DFT-PBEsol run on cubic Cs2RbFeF6 in #225 finished: mean atomic volume = 19.4 Å3/atom
DFT-PBEsol run on K2InTiCl6 in R-3 finished: mean atomic volume = 28.7 Å3/atom
DFT-HSE06 run on orthorhombic TiRu6Al5 in #65, (010) slab, film thickness 6.3 Å finished: calculated energy band gap = 0.00 eV
PBEsol+DMFT run on ScNi2Cu4 in I4/mmm finished: largest screened d-shell local moment in the paramagnetic phase = 0.096 μ_B, maximum short-time (τ = 0) d-shell moment = 0.991 μ_B, mass enhancement m*/m = 1.272
DFT-PBEsol run on rhombohedral ZnCN2 in #166 (remark: doubtful) finished: direction-averaged hole mass mh (harmonic mean) = 0.836 mₑ
r2SCAN+D3(BJ) run on monoclinic ZrTaSn2Se8 in #10 finished: avg. interlayer spacing = 6.172 Å
PET-OMat-S (machine-learned potential) run on tetragonal Ta2Pt9In in #123, point defect Mo_Ta, 1 of 4 replaced finished: ΔE_sub = 2.08 eV
DD-r2SCANH run on cubic Li4Cl3Br in #221 finished: calculated widest band gap in the vicinity of the Fermi level = 9.091 eV, calculated E_LUMO − E_HOMO = 9.091 eV
DFT-r2SCAN run on tetragonal V2Pd3 in #139 finished: lattice parameter along the a axis = 2.694 Å, length of lattice vector c = 19.40 Å
MACE-MPA-0 (machine-learned potential) run on orthorhombic Ca8PdAu5Zn2 in #42 finished: mean atomic volume = 25.7 Å3/atom
PET-MAD-S 1.6+D3(BJ) (machine-learned potential) run on ZrTe in P4/nmm, sheet, 3 layers finished: cleaving energy = 0.53 J/m²
SOGGA11 run on hexagonal Ni3Si in #194, point defect Fe_Ni, 1 of 18 replaced finished: electronic density of states near the Fermi level (within about 0.4 eV) = 0.838 states/eV per atom, electron spin polarization in an energy window around EF = -13.20 %, cell spin magnetic moment = 2.93 μ_B, largest on-site spin moment = 2.109 μ_B